Computed values

* tetragonal NbAs (I4₁md, no. 109), freestanding 1.18-nm-thick (001)-oriented thin film, 8 atomic layers, unlike faces with the top one Nb-terminated, with 8.3 F atoms/nm² adsorbed in an ordered layer on the top face, 300 K, current along the more conductive in-plane <100> axis: r²SCAN (remark: not checked against measurements; for the clean film: magnetic here, unlike the bulk, perhaps spuriously) ratio to the clean film's ballistic conductance (along the same crystal direction) 1.70
* hexagonal MoP (P6̄m2, no. 187), freestanding 0.8-nm-thick (0001)-oriented thin film, 5 atomic layers, both faces Mo-terminated, with 5.5 Cl atoms/nm² adsorbed in an ordered layer on the top face, 300 K, current along [1-100]: PBEsol on rescaled r²SCAN geometries (remark: not checked against measurements; the adsorbed atoms are so close that they probably repel and overlap; for the clean film: functionals differ widely on its moments) ratio to the clean film's ballistic conductance (along the same crystal direction) 0.708
* cubic Ir (Fm3̄m, no. 225), freestanding 0.68-nm-thick (110)-oriented thin film, 5 atomic layers, with 9.5 O atoms/nm² adsorbed in an ordered layer on the top face, 300 K, current along [1-10]: r²SCAN (remark: not checked against measurements; for the clean film: magnetic here, unlike the bulk, perhaps spuriously; for the clean film: functionals differ widely on its moments) ratio to the clean film's ballistic conductance (along the same crystal direction) 0.794
* orthorhombic TiSi₂ (Fddd, no. 70), freestanding 1.07-nm-thick (001)-oriented thin film, with a the shortest axis and c the longest, 5 atomic layers, with 5.1 H atoms/nm² adsorbed in an ordered layer on the top face, 300 K, current along [100]: r²SCAN (remark: not checked against measurements; for the clean film: magnetic here, unlike the bulk, perhaps spuriously; for the clean film: functionals differ widely on its moments) ratio to the clean film's ballistic conductance (along the same crystal direction) 0.937
* cubic RuAl (Pm3̄m, no. 221), freestanding 2.95-nm-thick (110)-oriented thin film, 14 atomic layers, with 7.9 H atoms/nm² adsorbed in an ordered layer on the top face, 300 K, current along [1-10]: PBEsol on rescaled r²SCAN geometries (remark: not checked against measurements; a slightly lower magnetic state may exist; for the clean film: functionals differ widely on its moments) ratio to the clean film's ballistic conductance (along the same crystal direction) 0.916